According to HSE06, the Sc-Zr pair (Sc_{Hf}–Zr_{Hf}) in HfO2 in #29 (charge 0, spin 1/2, about C1 symmetry, nucleus: O with 1 Zr at 2.02 Å, 1 Hf at 2.10 Å and 1 Sc at 2.16 Å, 2.69 Å from the atom with the most spin) (remark: the electron may be partly the host's own) has a net p spin on the atom (in its PAW sphere) of 0.030 electrons.
According to LAK on r2SCAN geometries, an O atom (neighbours Ga at 1.95 Å (which has 5 O), In at 2.17 Å (4 O), In at 2.26 Å (5 O), In at 2.34 Å (6 O); 2.74 Å from the defect) at an O vacancy holding one H (charge 0; as H on metal; the missing O was bonded to 2 In and 2 Ga; nearest metals Ga at 2.0 Å, In at 2.1 Å, Ga at 2.2 Å, In at 2.2 Å and Zn at 3.4 Å) in amorphous In-Ga-Zn-O (In:Ga:Zn = 2:3:1) (remark: not checked against measurements; a learned potential made the glass; it may ionize in a larger cell; this form is never the stable one in HSE06) has an isotropic ¹⁷O hyperfine coupling of -64.3 MHz, a principal ¹⁷O hyperfine value (smallest in size) of -53.3 MHz, a principal ¹⁷O hyperfine value (middle in size) of -53.6 MHz and a principal ¹⁷O hyperfine value (largest in size) of -86.0 MHz.
According to r2SCAN+rVV10 with HSE06 band edges, interstitial Ti in rhombohedral Bi2Te3 in R-3m (remark: a lower state may be missing; spin-orbit coupling matters here, and is left out; less sure for a partly filled d or f shell; a charge may not be stable; this method missed its lab check) has a transition level above valence band (+4/+3) of 0.09 eV and a transition level below conduction band (+4/+3) of 0.76 eV.
At the r2SCAN molecular dynamics level, one impact of a neutral 25 eV Kr atom on (100) surface of silicon, initially bare with p(2×2) buckled dimers, after addition of 10.2 chlorine atoms per square nanometer (normal incidence, b = 1.55 Å and 1.81 Å to Cl atoms at 0.7 Å and 1.9 Å below the top respectively, Ts = 0 K) (remark: not checked against measurements; one trajectory, not a mean) shows a kinetic energy of the reflected Kr of 2.03 eV, a share of its energy that the reflected Kr keeps of 8.1 %, an exit angle of the reflected Kr (from the normal) of 14 degrees and a scattering angle of the reflected Kr (from its incident direction) of 166 degrees.
According to RPBE, oxygen vacancy (V_O) in the vicinity of the Si4O5N2/Si(001) interface (4.7 Å into the amorphous Si4O5N2 from interface 1, total charge 0, reaction: among the atoms of Si-Si + HF, a step that breaks F-H and forms Si-H and Si-F) (remark: one path at one site in one model; the start is hardly a minimum; may include a change elsewhere in the stack; the reactants have a lower arrangement; the products have a lower arrangement; not checked against measurements) has a reaction energy (final less initial state) of -3.53 eV.
According to transition-state theory on r2SCAN+rVV10, the reaction N-Ta(NH2)2(NMe2)2* + NH3 → N-Ta(NH2)3(NMe2)* + HNMe2 (co-reactant's ligand exchange; following N-H* + Ta(NMe2)5 → N-Ta(NMe2)4* + HNMe2 and then N-Ta(NMe2)4* + NH3 → N-Ta(NH2)(NMe2)3* + HNMe2 and then N-Ta(NH2)(NMe2)3* + NH3 → N-Ta(NH2)2(NMe2)2* + HNMe2; the grafted Ta is bonded to one NH of the surface) on (0001)-oriented beta-Si3N4 with surface concentrations of 6.0 NH2/nm2 and 6.0 NH/nm2 (cell area 1.50 nm²) (remark: this method missed its lab check on barriers) has a log10 of the rate constant of crossing the barrier in s⁻¹ (from the adsorbed state, 300 °C) of 5.1 and a log10 of the rate constant of crossing the barrier in s⁻¹ (from the adsorbed state, 400 °C) of 6.1.
At the HSE06//r2SCAN+rVV10 level, hydroxylated anatase TiO2 (001) surface, terminal OH density 4.7 nm⁻², following replacement of 4.7 OH nm⁻² by Cl (1.28 nm² supercell) shows a shift of the vacuum level from the unmodified surface (against the potential deep in the slab) of 0.65 eV.
At the r2SCAN+rVV10 level, the ligand transfer F* + BF2Cl → Cl* + BF3, which hands Cl to a top Si atom (originally bonded to 3 O and 1 F) on α-cristobalite SiO2(101) with an F coverage of 4.9 nm⁻² (1.63 nm² supercell) (remark: this method missed its lab check on barriers) shows an activation barrier (from the adsorbed state) of 1.28 eV, a transition-state energy (relative to the separated reactants) of 0.97 eV, a reverse barrier (from the adsorbed products) of 1.37 eV and an overall barrier (largest rise from any state to a later one, desorption included) of 1.28 eV.
At the HSE06-D3(BJ) on r2SCAN+rVV10 geometries level, one Br atom on free-standing graphene with a single C vacancy (remark: barely checked against measurements) shows an energy relative to an adatom on the pristine sheet (at its deepest site) of -1.81 eV.
According to r2SCAN, an interstitial P atom in Ti2N in #136 (most stable site, P replaces N and kicks it off its lattice site, P bonded to 6 Ti, displaced N off-lattice) (remark: rough, from a coarse k-mesh) has a relaxation volume of 16.7 Å³.
According to r2SCAN with half a core hole, an O atom (of a hydroxyl; neighbours In at 2.14 Å (which has 5 O), In at 2.17 Å (6 O); H at 0.966 Å; 0.97 Å from the defect) at interstitial H (charge +1; as a hydroxyl; nearest metals In at 2.8 Å, Zn at 2.8 Å, In at 2.9 Å, Ga at 3.4 Å and In at 3.7 Å) in amorphous In-Ga-Zn-O (In:Ga:Zn = 10:1:1) (1 eV broadening, energies calibrated against the measured ZnO peak) (remark: such values missed their lab check; a learned potential made the glass; includes a lasting rearrangement of the glass) has an onset of the O K-edge absorption (where the cross-section reaches 0.25 Mb) of 533.33 eV, a centroid of the O K-edge absorption (over 528 to 548 eV) of 539.67 eV, a peak energy of the O K-edge absorption (1st of 4 peaks) of 535.8 eV, a peak energy of the O K-edge absorption (2nd of 4 peaks) of 537.6 eV, a peak energy of the O K-edge absorption (3rd of 4 peaks) of 539.4 eV and a peak energy of the O K-edge absorption (4th of 4 peaks) of 543.6 eV.
At the ωB97M-V/C-PCM//B3LYP-D4 level, the aqueous cleavage of the Al-O bond of Al(OH)2(H2O)-OAl(OH)2(H2O) (a cluster model of Al2O3) by HBr (3 further explicit waters, etchant at 1 mol/L, its parts already together, an alternative to the lowest path found, a path on which the metal first binds the new group) (remark: this method missed its lab check; the vibrations don't confirm a saddle; the metal has fewer neighbors than in many solids, so may react far more easily than its film; the metal may hold too few waters; ωB97M-V's barriers on metals are below measured ones; forms with a further bridge, which can be much lower, were left out) shows a Gibbs energy barrier at 25 °C (largest rise from the reactants or any minimum reached first) of 71.4 kJ/mol.
At the RPBE//r2SCAN+rVV10 level, the removal of one surface atom as GeS(g) on bare buckled-dimer Ge(100), p(2×2) cell, following sulfur adsorption to 6.3 × 10¹⁴ cm⁻² (1.28 nm² supercell) (remark: not checked against measurements; a rebuilt layer, which a real surface needn't reach; an upper bound) shows a removal energy (at the easiest site found, with any ligands taken from the surface) of 1.06 eV.
According to r2SCAN-D4//ωB97X-D3(BJ), the gas-phase dissociative electron attachment e⁻ + CrCp(CO)(NO) → Cr(CO)(NO)⁻ + Cp (remark: not checked against measurements; a ground state's spin is unsure) has a thermochemical threshold energy at 0 K of 2.88 eV.
At the LAK on r2SCAN geometries level, an O atom (bonded to 3 Ga; 2.98 Å from the defect) at interstitial H (charge -1; as H on metal; nearest metals Ga at 1.7 Å, Ga at 1.8 Å, Ga at 2.6 Å, Ga at 2.9 Å and Ga at 3.2 Å) in non-crystalline Ga2O3 (remark: such values missed their lab check; a learned potential made the glass; usually not the lowest form at this charge) shows a quadrupole coupling C_Q of ¹⁷O of 6.55 MHz.
According to rev-vdW-DF2, the band of the rock of CH3 bonded to Ga (the 2nd highest in wavenumber of 3 such; 2 modes per cell) at the reacting site after the step GaMe3 → GaMe2* + Me* on clean Ir(111) (1.0 nm² surface cell) (remark: such values missed their lab check in r2SCAN+rVV10; the product may have lower forms) has a harmonic wavenumber (intensity-weighted mean) of 684 cm-1.
At the PBEsol on r2SCAN+rVV10 geometries level, a free-standing (111) film of 3 cation layers cut from polar orthorhombic (Pca21) ZrO2 (polar axis c, with 4 H2O taken up on each face and 1 × (H⁺ taken off on the positive face and H⁺ added on the negative face) per 46 Å² cell) (remark: not checked against measurements; some molecules are loosely bound and turn easily; sensitive to the arrangement of H) shows a vacuum level at the polarization's positive face minus that at its negative face of 0.72 eV.
According to binary-encounter-Bethe (BEB) theory on G0W0 levels//ωB97X-D3(BJ), gaseous Ir(OH) (name: hydroxoiridium) (remark: not checked against measurements) has an electron-impact ionization rate coefficient (Maxwellian electrons, kT = 2 eV) of 6.1e-16 m³/s, an electron-impact ionization rate coefficient (Maxwellian electrons, kT = 3 eV) of 3.8e-15 m³/s, an electron-impact ionization rate coefficient (Maxwellian electrons, kT = 5 eV) of 2e-14 m³/s and an electron-impact ionization rate coefficient (Maxwellian electrons, kT = 10 eV) of 8.2e-14 m³/s.
According to HSE06 on r2SCAN geometries, an O atom (bonded to 1 In and 2 Ga; 2.99 Å from the defect) at an O vacancy (charge 0; the missing O was bonded to 3 In and 1 Ga; nearest metals Ga at 1.8 Å, In at 2.0 Å, In at 2.0 Å, In at 2.8 Å and In at 3.6 Å) in amorphous In-Ga mixed oxide with a molar In-to-Ga ratio of 1:2 (remark: such values missed their lab check; a learned potential made the glass) has a quadrupole coupling C_Q of ¹⁷O of 4.13 MHz.
According to r2SCAN+rVV10, the reaction Co(C2H5)* + Cl* → CoCl(C2H5)(g) at the added Co atom (originally bonded to 4 Cl) on CoCl2(10-14) carrying one additional CoCl2 formula unit (1.49 nm² supercell) (remark: not checked against measurements; another spin state is close in energy) has a desorption energy of the etch product of 1.74 eV.
According to r2SCAN, an In atom (bonded to 5 O; to 6 O without the defect; 2.58 Å from the defect) at interstitial H (charge +1; as a hydroxyl; nearest metals Ga at 2.2 Å, In at 2.6 Å, In at 2.6 Å, In at 2.7 Å and In at 2.7 Å) in amorphous In-Ga mixed oxide with a molar In-to-Ga ratio of 3:1 (remark: not checked against measurements; a learned potential made the glass; without the cell's charged background, about 0.2 eV higher per unit of positive charge; with the core hole its sign may differ) has an initial-state In 1s binding-energy shift (relative to its element's mean in the defect-free film) of 0.75 eV and an initial-state In 1s binding-energy shift (relative to the same atom without the defect) of 0.20 eV.
According to a mean-field microkinetic model on rev-vdW-DF2 (worse than guessing on published processes), thermal ALD of copper on the (111) surface of Cu from [Cu(N,N'-dimethylacetamidinate)]2 and then CH3CH2OH (doses: 10 Pa for 2 s then 100 Pa for 10 s, with 5 s purges, Me-amd: N,N'-dimethylacetamidinate) (remark: this model missed its lab check; the precursor already loosens a ligand as it lands; the model has no sink for the precursor's carbon, so any that stays limits growth; no sign that the precursor is stable) has a highest temperature of the ALD window (scanned from 50 to 400 °C) of 125 °C.
According to B3LYP-D4/C-PCM, the second transition state in the aqueous cleavage of the Si-C bond of SiF3-CF3 (a cluster model of a low-k film, as made or after a plasma) by HF2⁻ (3 further explicit waters, etchant at 1 mol/L, associative path; at this point: Si-F forms and 2 H transfers) has a Si-C distance (bond to the leaving group) of 1.977 Å, a magnitude of the imaginary frequency of 54 cm-1, a Si-F distance (forming bond) of 2.906 Å and an angle between the forming bond and the bond to the leaving group of 92 degrees.
At the B3LYP-D4/C-PCM level, the transition state in the aqueous cleavage of the Si-F bond of Si(SiH3)3-F (a cluster model of silicon after a halogen's etch) by acid hydrolysis with H3O⁺ (2 further explicit waters, etchant at 1 mol/L, direct path with no adduct; at this point: Si-O forms, Si-F breaks and H transfer) shows a Si-F distance (bond to the leaving group) of 2.140 Å, a magnitude of the imaginary frequency of 170 cm-1, a Si-O distance (forming bond) of 1.909 Å and an angle between the forming bond and the bond to the leaving group of 177 degrees.
According to r2SCAN on r2SCAN+rVV10 geometries, a surface W atom (bonded to 10 W, and to 3 C of the adsorbate; 0.1 Å above the adsorbate-free surface's top heavy atom) beside intact adsorbed Ru(EtCp)2 on bare W(110) (coverage 0.88 per nm²) (remark: partly dissociated, with a bond stretched by over 18%) has a Bader charge of W (ground state) of 0.39 e and a Bader charge of W (with the core hole, counting its charge) of -0.21 e.
According to harmonic transition-state theory on RPBE//rev-vdW-DF2, the reaction MoCp(CO)2(NO)* → Mo(cyclo[CCHCHCHCH])(CO)2(NO)* + H* on Mo(321) precovered with 1.8 (Cp) per nm² (1.67 nm² cell) (remark: may be too fast, as any rise to the separated fragments isn't counted) has a log10 of the reaction probability per collision from the gas (300 °C, if the layer doesn't block it) of 0.0.
At the r2SCAN+rVV10 level, the reaction Hf* + 4 F* + CH3CN(g) → Hf vacancy + HfF4(CH3CN)(g) at a top Hf atom (originally bonded to 6 F; already out on the surface, 6.3 Å from its lattice site) on fluorinated (-111)-oriented slab of monoclinic HfO2 with 18.3 × 10¹⁴ fluorine atoms per cm² (surface: rebuilt, cell area: 1.31 nm²) (remark: not checked against measurements; the surface has many rebuilt forms, and lower ones may exist; the surface is metastable, as it has a lower form) shows an overall reaction energy per atom removed of 1.74 eV.
According to HISS, As on O's site in wurtzite ZnO in P63mc (net spin 1 μB at charge 0 and 0 μB at charge -1) (remark: from an extrapolated curve; such barriers missed their lab check, and real ones can be far lower) has a classical capture barrier from the configuration-coordinate curves (hole capture at charge -1) of 1.41 eV.
At the r2SCAN+rVV10 level, one Si atom on free-standing monolayer H-phase WSe2 with the closest cross-face pair of Se vacancies (transition-state structure for through-plane transport) (remark: bonds of the sheet break open) shows a net spin moment of 0.00 μB.
According to r2SCAN+rVV10, an Al-for-Mo substitution in molybdite (MoO3) (remark: this charge state isn't settled) has a distance from the Al atom to its nearest neighbour, O (charge -2) of 1.79 Å and a displacement of the Al atom from the lattice site (charge -2) of 0.16 Å.
According to r2SCAN, an O atom (bonded to 1 In and 3 Zn; 3.85 Å from the defect) at interstitial H (charge +1; as a hydroxyl; nearest metals Zn at 2.4 Å, Zn at 2.5 Å, In at 2.7 Å, In at 2.7 Å and Zn at 3.0 Å) in amorphous In-Zn oxide (In:Zn = 1:2) (remark: not checked against measurements; a learned potential made the glass; without the cell's charged background, about 0.2 eV higher per unit of positive charge; with the core hole its sign may differ) has an initial-state O 1s binding-energy shift (relative to its element's mean in the defect-free film) of 0.31 eV and an initial-state O 1s binding-energy shift (relative to the same atom without the defect) of 0.02 eV.
At the r2SCAN + T-matrix and Boltzmann transport level, interstitial Ti in wurtzite AlN in P63mc (charge +2, 2 unpaired electrons, no free-carrier scattering, averaged over directions) (remark: this method missed its lab check on dopants that give free carriers; the defect's scattering is probably a little low; leaves out scattering by the defect's spin or reorientation) shows a lattice thermal conductivity at 300 K (1e17 defects/cm³) of 344 W/(m K), a lattice thermal conductivity at 300 K (1e18 defects/cm³) of 337 W/(m K), a lattice thermal conductivity at 300 K (1e19 defects/cm³) of 286 W/(m K), a lattice thermal conductivity at 300 K (1e20 defects/cm³) of 151 W/(m K) and a lattice thermal conductivity at 300 K (1e21 defects/cm³) of 53.5 W/(m K).